[SCAN] ScIn3N4 (space group P-43m, #215): computed energy gap = 1.39 eV
[r²SCAN] Nb3CN2 (space group P-6m2, #187), neutral nitrogen-on-carbon antisite defect (N_C), supercell of 24 atoms: density of states within about 0.4 eV of the Fermi energy = 0.355 states/eV per atom
[rev-vdW-DF2] Hf3Ge2 (space group P4/mbm) (remark: doubtful: it includes the strain energy of another functional's geometry): ΔHf = -0.67 eV atom⁻¹
[PBEsol] Ni2Cu3 (space group C2/m, #12), (001)-oriented surface, 15.9 Å thick film: E_surf = 2.60 J/m^2
[r²SCAN] VO2, (100) film, about 11 Å thick: WF = 5.96 eV
[PET-OMat-S (machine-learned potential)] TaNb3C3 (space group R3m, #160), neutral vacant tantalum site (Va_Ta), 28-atom supercell, +1.5% in-plane biaxial strain, (0001)-oriented in the ordered crystal's frame, pure-element reservoirs: E_f = 3.68 eV
[HSEsol] phenacite-type Ge3N4: computed max. energy gap near EF = 3.329 eV, computed energy of the lowest unoccupied state relative to the highest occupied state = 3.329 eV
[r²SCAN] Ti2CN (space group R-3m), O substituting for N, 25% O: density of states within about 0.4 eV of the Fermi energy = 0.328 states/eV per atom
[r²SCAN] MoSeTe, bromine-for-tellurium substitution (Br_Te) (site 1 of 2) in a sheet, dopant: Br, 8.33%: thickness between the outermost atoms = 3.917 Å, average distance from the dopant site to its 3 nearest neighbors = 2.583 Å, ΔA_atom/A_atom = -0.206 %
[PET-MAD-S 1.6+D3(BJ) (machine-learned potential)] In2GaS3, 2D form (remark: doubtful: the cell and its end members may not have kept one structure): enthalpy of mixing from the two-dimensional end members InS and GaS of the same structure type = 7.388 meV atom⁻¹
[AM05] Zr2NbC2N (space group P-3m1, #164), (10-10)-oriented surface, 8.4 Å thick film: WF = 3.27 eV
[HSE06@PBE] HgSbSe3, sheet: E_vac − E_VBM = 5.98 eV